Formula  Functional  Remark  std. dev. over sites of the occupied H KS level, charge -1 [eV]
H at an interstitial site in amorphous In-Sc oxide (In:Sc = 5:1 at. ratio)  HSE06 (relaxed in HSE06)  a learned potential made the glass; probably too shallow; leaves out levels buried in the valence band  0.21